Calculated properties

r2SCAN meta-GGA predicts that Zn on Hf's site in HfZrO4 in Pc (polar orthorhombic phase, Hf and Zr in alternate (001) planes, charge -2) has a Bader partial charge q on one oxygen atom lying 2.0 Å from the defect center of -1.30 e, an O Bader charge averaged over 2 atoms located 2.1 Å from the center of the defect of -1.31 e, a Bader partial charge q on one oxygen atom lying 2.2 Å from the defect center of -1.30 e, a Bader partial charge q on one oxygen atom lying 2.3 Å from the defect center of -1.31 e, a Bader partial charge q on one oxygen atom lying 2.4 Å from the defect center of -1.33 e and a Bader partial charge q on one oxygen atom lying 2.6 Å from the defect center of -1.30 e. r2SCAN meta-GGA gives the Ge-C pair (Ge_In–C_O) in bixbyite In2O3 in Ia-3 (charge +3, on the In site with 6 O at 2.13 to 2.23 Å, atom: O with 1 C at 1.30 Å and 1 In at 2.19 Å, 1.3 Å from the defect) an O Bader charge q (ground state) of -1.26 e and a Δq_Bader(O) relative to the pristine bulk of 0.03 e. r²SCAN on r²SCAN+rVV10 geometries predicts that a surface O atom (bonded to Ru, and to Si of the adsorbate; 0.8 Å above the adsorbate-free surface's top heavy atom) beside reacted SiH2I2 (split into HISi (on O and Ru), H (on Ru) and I (on Ru)) on Ru(0001) with a quarter monolayer of atomic oxygen adsorbed at hcp hollows in a (2×2) arrangement (θ = 0.99 nm⁻²) (remark: other products may be lower) has a ground-state QTAIM charge of O of -1.33 e and an atoms-in-molecules (AIM) charge on O with the core vacancy present and its charge counted of -0.86 e. r²SCAN on r²SCAN+rVV10 geometries gives a surface O atom (bonded to Ga, Zn and In, and to Hf of the adsorbate; 1.7 Å below the adsorbate-free surface's top heavy atom) beside intact adsorbed HfCl4 on bare amorphous InGaZnO4 (coverage 0.86 per nm²) (remark: one small patch, and a learned potential made the glass) a ground-state QTAIM charge of O of -1.32 e and an atoms-in-molecules (AIM) charge on O with the core vacancy present and its charge counted of -0.83 e. r2SCAN meta-GGA gives the vacancy-F pair (V_Si–F_O) in alpha-quartz SiO2 in P3_221 (charge state +1) a Bader partial charge q on one oxygen atom lying 3.1 Å from the defect center of -1.61 e, a Bader partial charge q on one silicon atom lying 3.4 Å from the defect center of 3.21 e, a Bader partial charge q on one silicon atom lying 3.7 Å from the defect center of 3.24 e, a Bader partial charge q on one oxygen atom lying 3.8 Å from the defect center of -1.61 e, a Bader partial charge q on one oxygen atom lying 4.3 Å from the defect center of -1.61 e and a Bader partial charge q on one silicon atom lying 4.4 Å from the defect center of 3.22 e. r2SCAN meta-GGA predicts that the H-N pair (H_i–N_O) in MgO (charge state 0) has an O Bader charge averaged over 3 atoms located 4.0 Å from the center of the defect of -1.67 e. r2SCAN meta-GGA predicts that the H-S pair (H_i–S_O) in monoclinic HfO2 (charge state -1, at the O site coordinated by 3 Hf at 2.04–2.14 Å) has a Bader partial charge q on one oxygen atom lying 3.8 Å from the defect center of -1.35 e and a Bader partial charge q on one oxygen atom lying 5.3 Å from the defect center of -1.29 e. r²SCAN on r²SCAN+rVV10 geometries gives a surface O atom (bonded to 2 Al, and to O of the adsorbate; level with the adsorbate-free surface's top heavy atom) beside adsorbed atomic O on pristine am-Al2O3 surface (θ = 0.90 nm⁻²) (remark: one small patch, and a learned potential made the glass) a ground-state QTAIM charge of O of -0.96 e. r²SCAN on r²SCAN+rVV10 geometries predicts that a surface O atom (bonded to 2 Zn, and to Ga of the adsorbate; 0.2 Å above the adsorbate-free surface's top heavy atom) beside the adsorbed product of the step O-GaEt2* + H2O → O-GaEt(OH)* + C2H6 (earlier: GaEt3 binds at O-H and loses Et as C2H6) on ZnO(0001) (wurtzite, hydroxylated, 5.6 bridging OH/nm²) (θ = 0.92 nm⁻²) (remark: the slab has an unscreened polarization field; the product may have lower forms) has a ground-state QTAIM charge of O of -1.28 e and an atoms-in-molecules (AIM) charge on O with the core vacancy present and its charge counted of -0.79 e. r2SCAN meta-GGA gives the O-O pair (O_C–O_C) in 4H-SiC in P6_3mc (4H polytype, charge 0, on the C site with 4 Si at 1.88 to 1.90 Å, atom: O with 2 Si at 1.67 to 1.72 Å, part of the defect) an O Bader charge q (ground state) of -1.66 e. r²SCAN on r²SCAN+rVV10 geometries gives an O atom (in OH; bonded to H, and to Si of the surface; one of 2 alike) of reacted H2O2 (split into 2 × OH (on Si)) on Si0.5Ge0.5(100)-(2×1), with one H on each dimer atom (coverage 0.82 per nm²) (remark: one random arrangement of the alloy; other products may be lower) a ground-state QTAIM charge of O of -1.49 e, an atoms-in-molecules (AIM) charge on O with the core vacancy present and its charge counted of -0.88 e, a Bader electrons gained by the adsorbate upon core-hole creation (overestimates the charge transfer) of 0.24 and a spread of the O 1s initial-state shifts across like atoms (highest minus lowest) of 0.07 eV. r²SCAN on r²SCAN+rVV10 geometries gives an O atom (in O2; bonded to O, and to 2 Ir of the surface) of reacted O3 (split into O2 (on Ir) and O (on Ir)) on clean Ir(111) surface (θ = 0.98 nm⁻²) (remark: other products may be lower) a ground-state QTAIM charge of O of -0.42 e, an atoms-in-molecules (AIM) charge on O with the core vacancy present and its charge counted of -0.35 e and a Bader electrons gained by the adsorbate upon core-hole creation (overestimates the charge transfer) of 0.86. r2SCAN meta-GGA predicts that the vacancy-N pair (V_O–N_O) in monoclinic ZrO2 in P2_1/c (charge -1, on the O site with 4 Zr at 2.15 to 2.27 Å, atom: O with 3 Zr at 2.03 to 2.17 Å and 1 N at 2.58 Å, 2.6 Å from the defect) has an O Bader charge q (ground state) of -1.30 e and a Δq_Bader(O) relative to the pristine bulk of 0.00 e. r²SCAN on r²SCAN+rVV10 geometries predicts that an O atom (in CO; bonded to C) of reacted W(CO)6 (split into C5O5W (on Si) and CO (on Si)) on adsorbate-free Si(100) with buckled Si-Si dimers in a p(2×2) arrangement (θ = 0.85 nm⁻²) (remark: other products may be lower) has a ground-state QTAIM charge of O of -1.06 e. r2SCAN meta-GGA gives oxygen replacing arsenic at the intrinsic stacking fault on the (111) plane in cubic AlAs in F-43m (charge state +1) a Q_Bader(O), site nearest the fault plane of -1.78 e, a nearest-neighbor distance of O on the site nearest the fault plane of 1.929 Å, a net atomic charge of O from Bader analysis, far from the fault of -1.78 e and a shortest bond length of O in the bulk-like region away from the fault of 1.933 Å. r2SCAN meta-GGA predicts that an O atom (bonded to 2 Si at 1.64 to 1.72 Å and 1 W at 2.46 Å; 2.5 Å into the amorphous SiO2 from the electrode's outer plane) in a stack of W(110)/a-SiO2/W(110) (+1.8 O/nm²) (remark: one small model of the interface; the stack has a lower, rebuilt form) has a ground-state QTAIM charge of O of -1.67 e and an electron gain Δn at the core-hole site (bands within ~1 eV of E_F) of -0.03. r2SCAN meta-GGA gives an added oxygen atom in amorphous Ta75Si25 (in one cell, at the highest saddle of the easiest endless path, with nearby atoms Ta 1.99, Ta 2.03, Ta 2.04, Ta 2.07 Å away) (remark: a learned potential made the glass) a q_Bader(O) of -1.34 e, an O partial volume (approx.) of 8.9 Å³ and a greatest distance moved by a host atom (one of the tantalum atoms) of 0.38 Å. r2SCAN meta-GGA gives an O atom (bonded to 1 Ti at 1.98 Å and 2 Zr at 2.04 to 2.17 Å; 2.5 Å from the defect's centre; 1.9 Å into the monoclinic ZrO2(010) from the electrode's outer plane) at an O vacancy (2.0 Å into the monoclinic ZrO2(010) from the electrode's outer plane) in a stack of TiN(001)/m-ZrO2(010)/TiN(001) (+5.5 O/nm²) (remark: one small model of the interface; includes a wider rearrangement of the stack; atoms move off their sites; the defect has rebonded away from its first site) a ground-state QTAIM charge of O of -1.31 e and an electron gain Δn at the core-hole site (bands within ~1 eV of E_F) of 0.00. r2SCAN meta-GGA predicts that an O atom (bonded to 2 Hf at 1.97 to 2.01 Å and 1 Ti at 2.04 Å; 2.0 Å into the amorphous HfO2 from the electrode's outer plane) in a stack of a-HfO2 and a-SiO2 between two TiN(001) electrodes (+1.7 O/nm²) (remark: one small model of the interface) has a ground-state QTAIM charge of O of -1.31 e and an electron gain Δn at the core-hole site (bands within ~1 eV of E_F) of -0.01. r²SCAN on r²SCAN+rVV10 geometries predicts that an O atom (in CO; bonded to C) of reacted Cr(CO)6 (split into C5CrO5 (on Ni and Si) and CO (on Ni)) on clean NiSi(010) (Pnma setting, b the shortest axis) (θ = 0.89 nm⁻²) (remark: the thin slab distorts; the surface is metastable, as it has a lower form; other products may be lower) has a ground-state QTAIM charge of O of -1.13 e, an atoms-in-molecules (AIM) charge on O with the core vacancy present and its charge counted of -0.72 e and a Bader electrons gained by the adsorbate upon core-hole creation (overestimates the charge transfer) of 0.97. r2SCAN meta-GGA predicts that Sn incorporated on the La sublattice (Sn_La) in hexagonal La2O3 (charge state +1, at the O site coordinated by 4 La at 2.37–2.45 Å) has a Bader partial charge q on one oxygen atom lying 1.6 Å from the defect center of -1.35 e, an O Bader charge averaged over 3 atoms located 2.2 Å from the center of the defect of -1.35 e, a La Bader charge averaged over 3 atoms located 2.6 Å from the center of the defect of 2.09 e, an O Bader charge averaged over 6 atoms located 3.8 Å from the center of the defect of -1.40 e, a Bader partial charge q on one lanthanum atom lying 4.2 Å from the defect center of 2.09 e and a La Bader charge averaged over 2 atoms located 4.3 Å from the center of the defect of 2.09 e. r²SCAN on r²SCAN+rVV10 geometries predicts that an O atom (bonded to H and C; donating an H bond to N) of intact adsorbed HCOOH on clean AlN(10-10) surface (θ = 1.08 nm⁻²) (remark: at best metastable, as a reacted form is lower) has a ground-state QTAIM charge of O of -1.24 e, an atoms-in-molecules (AIM) charge on O with the core vacancy present and its charge counted of -0.76 e and a Bader electrons gained by the adsorbate upon core-hole creation (overestimates the charge transfer) of 0.30.